Simulation summary

At the HSE06 hybrid DFT level, t-ZrO2:Sc (P42/nmc) with 18.8% Sc on the cation sublattice and 4.69% charge-compensating V_O on the O sublattice (stress-free, one quasi-random Zr26Sc6O61 cell) (remark: not checked against measurements) shows a ⟨ε∞⟩ of 4.60.